First-principles data

r2SCAN+rVV10 predicts that the (11-21) face of Hg₅TeS₄ [#156] has a surface energy σ of 0.27 J m-2.
r2SCAN gives β-Mn-type Mo₃Re₂C a volume of 13.7 Å³ per atom.
r2SCAN gives BaH(OH) [#62] a net magnetic moment μ of 0.00 Bohr magnetons per atom.
r2SCAN gives Ba₅Bi₃O [#69] (temperature: 300) a c-axis lattice thermal conductivity at 300 K from the Boltzmann transport equation with r2SCAN of 0.52 W/(m·K).
r2SCAN predicts that BiAsS₃ [#62] has an enthalpy of formation of -0.25 eV per atom.
r2SCAN gives CuCd₂InS₄ [#121] an enthalpy of formation of -0.71 eV per atom.
r2SCAN+U predicts that Cu₂NiSiO₅ [#12] has a crystal density of 4.82 g/cc and a formation energy with respect to competing phases of 42 meV/atom.
r2SCAN predicts that Ga₃AlSb₄ [#215] has a r2SCAN-BTE κl ∥ a at 300 K of 40.69 W/(m·K), a r2SCAN lattice thermal conductivity κL in the b direction at 300 K from the phonon Boltzmann equation of 40.69 W/(m·K), a c-axis lattice thermal conductivity at 300 K from the Boltzmann transport equation with r2SCAN of 40.69 W/(m·K), a Λ at κ_cum/κL = 0.5 (r2SCAN phonon BTE, 300 K) of 1015.8 nm, an isotopically pure average lattice thermal conductivity at 300 K (r2SCAN, BTE) of 41.58 W/(m·K) and a Γ_4ph/Γ_total of heat-carrying phonons at 300 K (r2SCAN, BTE) of 19.9 %.
r2SCAN gives YMn₄Ga₄Al₄ [#139] an enthalpy of formation of -0.33 eV per atom.
r2SCAN gives La₂In₃Sn₃ [#47] a crystal density of 7.42 g/cc, a formation energy with respect to competing phases of 0 meV/atom, a crystal binding energy relative to isolated atoms of 3.70 eV per atom and a D(EF) of 0.49 per eV per atom.
HSE06 gives huebnerite manganese tungstate a theoretical smallest direct gap of 3.18 eV.
r2SCAN+rVV10, for the best-conducting or the mean polarisation predicts that Y₁₀Sn₃Te₃ [#189] (remark: above a zero of ε1 at 0.90 eV that is too damped to count) has an energy ħω_pl of the lowest plasma resonance (highest-conductivity or mean polarisation) of 14.41 eV.